- MgO (Fm-3m), Pd on Mg's site, net spin 2 μB at charge 0 and 1 μB at charge -1: r2SCAN meta-GGA (remark: such values missed their lab check) emission width at 0 K (hole capture at charge -1) 0.68 eV
- vacuum-separated ZrO2 (010) slab containing 6 cation planes and constructed from the non-centrosymmetric orthorhombic structure (space group Pca2_1), polar c direction, nothing adsorbed, each 54 Å² 2×1 cell with 1 O vacancy and 2 Gd in place of Zr, Gd in the second cation plane from the top: PBEsol on r²SCAN+rVV10 geometries (remark: the same calculation in r2SCAN+rVV10 missed its lab check; the doped film is only metastable; the doped film is only metastable with the dopants in the middle; includes a rearrangement of a face with the dopants in the middle) segregation energy from the film's middle (negative if favorable) 0.223 eV per Gd
- Si-O bond-breaking step in wet etching of SiO2 (modeled by the Si(OH)2F-OSiH3 cluster) by liquid water, associative mechanism, in pure water, 6 extra water molecules treated explicitly: PBE0-D3(BJ)/SMD//B3LYP-D4 (remark: this method missed its lab check) Gibbs energy barrier at 25 °C (largest rise from the reactants or any minimum reached first) 48.2 kJ/mol, log10 of the Eyring rate per bond in s⁻¹ (25 °C, in pure water) 4.4
- amorphous In-Ga-Zn oxide (In:Ga:Zn = 1:2:1), O atom (bonded to 2 Ga and 1 Zn; 3.15 Å from the defect) at an O vacancy (charge 0; the missing O was bonded to 1 In, 1 Ga and 1 Zn; nearest metals Ga at 1.7 Å, Zn at 1.7 Å, In at 2.9 Å, Ga at 3.1 Å and Ga at 3.2 Å): HSE06 on r²SCAN geometries (remark: such values missed their lab check; a learned potential made the glass; includes a lasting rearrangement of the glass) quadrupole coupling C_Q of ¹⁷O 5.65 MHz
- α-cristobalite SiO2(101) with 4.9 single silanols per nm², reaction O-H* + SnCl4 → O-SnCl3* + HCl (first ligand exchange), 1.63 nm² cell: rev-vdW-DF2//r²SCAN+rVV10 (remark: r2SCAN+rVV10 missed its lab check on barriers) activation barrier (from the adsorbed state) 0.84 eV, transition-state energy (relative to the separated reactants) 0.30 eV, reverse barrier (from the adsorbed products) 0.31 eV, overall barrier (largest rise from any state to a later one, desorption included) 0.91 eV
- amorphous Ga-Zn oxide (Ga:Zn = 1:2), O atom (of a hydroxyl; neighbours Zn at 1.87 Å (which has 4 O), Zn at 1.93 Å (4 O); H at 0.972 Å; 0.97 Å from the defect) at interstitial H (charge +1; as a hydroxyl; nearest metals Zn at 2.4 Å, Zn at 2.5 Å, Ga at 2.6 Å, Zn at 2.7 Å and Ga at 3.4 Å), 1 eV broadening, energy scale calibrated to ZnO's measured peak: r²SCAN with half a core hole (remark: such values missed their lab check; a learned potential made the glass; includes a lasting rearrangement of the glass) onset of the O K-edge absorption (where the cross-section reaches 0.25 Mb) 533.93 eV, centroid of the O K-edge absorption (over 528 to 548 eV) 540.40 eV, peak energy of the O K-edge absorption (the only peak) 539.8 eV
- SiH2 adsorbed on Si-terminated IrSi(011) (axes b < a < c) precovered with 15.3 Si per nm², 1.57 nm² cell: rev-vdW-DF2 (remark: the surface itself rearranges; the layer is metastable) net Bader charge on the adsorbate 0.12 e, work function change on adsorption -0.15 eV, highest harmonic wavenumber of the adsorbate 2135 cm-1
- monoclinic HfO2, strontium–copper complex (Sr(Hf)–Cu(i)), charge 0, spin 1/2, about C1 symmetry, nucleus: O with 1 Cu at 1.90 Å, 2 Hf at 2.11 to 2.12 Å and 1 Sr at 2.42 Å, 1.9 Å from the atom with the most spin: PBEsol on HSE06 geometries isotropic ¹⁷O hyperfine coupling a -23.3 MHz, axial ¹⁷O hyperfine coupling b (A∥ = a + 2b) -18.5 MHz, quadrupole coupling eQVzz/h of ¹⁷O 4.63 MHz, net spin on the atom (in its Voronoi cell) 0.113 electrons
- dissociation of SiIN(C(CH3)(NCH(CH3)2))(CH(CH3)2)* into SiN(C(CH3)(NCH(CH3)2))(CH(CH3)2)* and I* on Co/Si-terminated CoSi2(110): harmonic transition-state theory on r²SCAN+rVV10//rev-vdW-DF2 (remark: the same calculation in rev-vdW-DF2 missed its lab check on barriers; the barrier may be too low, as DFT didn't follow the whole path) log10 of the forward rate constant in s⁻¹ (200 °C) 9.9, log10 of the forward rate constant in s⁻¹ (300 °C) 10.4, log10 of the forward rate constant in s⁻¹ (400 °C) 10.8, log10 of the backward rate constant in s⁻¹ (300 °C, per site at unit coverages) 0.3
- vitreous In2O3, reaction In-O + HBr → In-Br + H-O of one molecule with one In-O bond, at one 2.24 Å bond picked for a low transition state, with the attacked In bonded to 5 O, and the leaving O to 4 In at angles of 97°, 101° and 135° to the bond, before the molecule comes: r²SCAN+rVV10 (remark: a learned potential made the glass) Bader charge of the attacked In 1.89 e, Bader charge of the leaving O -1.28 e
- gas-phase ligand exchange TaH3Cp2 + SiH2Cl2 → TaH2Cp2Cl + SiH3Cl: ωB97X-D3(BJ) Ta-Cl distance (new bond in the first product) 2.49 Å, Ta-Cl Mayer bond order (new bond in the first product) 0.84, Hirshfeld charge on the Ta in the first product 0.35 e, Si-H distance (new bond in the second product) 1.48 Å, Si-H Mayer bond order (new bond in the second product) 0.95, Hirshfeld charge on the Si in the second product 0.34 e
- a-InGaZnO (In:Ga:Zn = 1:3:6), 13 O atoms (those within 4 Å of the defect) at an O vacancy holding one H (charge +1; as H on metal; the missing O was bonded to 4 Zn; nearest metals Zn at 2.0 Å, Zn at 2.0 Å, Zn at 2.9 Å, Zn at 2.9 Å and Zn at 3.3 Å): r2SCAN meta-GGA (remark: not checked against measurements; a learned potential made the glass; without the cell's charged background, about 0.2 eV higher per unit of positive charge) mean initial-state O 1s binding-energy shift (relative to the same atoms without the defect) 0.07 eV